r²SCAN + transition-state theory with a kT/h prefactor gives V_O near the a-Al₂O₃/a-InGaZnO₄ interface (1.6 Å into the amorphous InGaZnO4 from interface 2, total charge +1, reaction: H in the O vacancy → the vacancy + H on a nearby anion) (remark: one path at one site in one model; not checked against measurements) a log10 of the zero-point-corrected forward rate per second (at 125 °C) of -5.3 and a log10 of the zero-point-corrected forward rate per second (at 400 °C) of 2.4. HSE06 (partly with r²SCAN force constants) + T-matrix and Boltzmann transport gives a substitutional platinum impurity at the zinc site (Pt_Zn) in GaInZnO₄ (No. 160) (ordered structure, charge state +2, 2 unpaired electrons, phonon-carrier scattering neglected, defect concentration 1×10²⁰ cm⁻³, directionally averaged) (remark: the same calculation in r2SCAN missed its lab check on dopants that give free carriers; leaves out scattering by the defect's spin or reorientation; the real, disordered material conducts heat much less well) a lattice thermal conductivity at 300 K (with only the defect's mass change) of 19.2 W/(m K). optB88-vdW//rev-vdW-DF2 gives the reaction MoI3* → MoI2* + I* on Mo(321) (remark: this method puts whole depositions too far uphill; a bond is so stretched that an adsorbate may be little more than its pieces) a reaction energy (each species adsorbed separately) of -0.14 eV. DFT (PBEsol) gives Si-doped wurtzite AlN with Si on 18.8% of cation sites and charge-compensating vacancies on 6.25% of cation sites (fully relaxed, one Al₃₆Si₉N₄₈ SQS, uniform switching through the layered hexagonal (P6_3/mmc) structure) (remark: the same calculation in r2SCAN+rVV10 missed its lab check; real films switch at far lower fields) an intrinsic coercive field from the path's steepest slope (forward) of 26.6 MV/cm and an intrinsic coercive field from the path's steepest slope (backward) of 27.2 MV/cm. LDA + Kubo-Greenwood on PBEsol geometries gives random substitution of nitrogen by carbon in ZrN (No. 225) (concentration 12% on the nitrogen sublattice, 5.8 per 100 sites overall, frozen ions, orientationally averaged) (remark: not checked against measurements) a residual resistivity of 3.3 μΩ cm and a residual resistivity per defect concentration of 0.57 μΩ cm per % of sites. r²SCAN-D4//ωB97X-D3(BJ) predicts that the gas-phase silylation NiCp2 + SiH4 → Ni(SiH3)Cp + CpH (remark: not checked against measurements; the saddle lies below the separated products) has an activation enthalpy at 298 K (from separated reactants, triplet path) of 136.4 kJ/mol. HSE06 on r²SCAN geometries gives an In atom (bonded to 5 O and 1 H; to 5 O without the defect; 2.12 Å from the defect) at interstitial H (charge -1; as H on metal; nearest metals In at 1.9 Å, In at 2.1 Å, In at 3.0 Å, Zn at 3.3 Å and Ga at 3.6 Å) in amorphous phase of In-Ga-Zn-O with 4:2:3 cation stoichiometry (remark: such values missed their lab check, which had only other elements; a learned potential made the glass; usually not the lowest form at this charge) a quadrupole coupling C_Q of ¹¹⁵In of -278 MHz. r²SCAN on HSE06 geometries predicts that a copper–nitrogen defect pair (Cu_Zn–N_O) in ZnO (charge 0, spin 1, about C1 symmetry, nucleus: N with 1 Cu at 1.82 Å and 3 Zn at 1.96 to 2.06 Å, part of the defect, 1.82 Å from the atom with the most spin) has a quadrupole coupling eQVzz/h of ¹⁴N of 1.87 MHz and a net spin on the atom (in its Voronoi cell) of 0.669 electrons.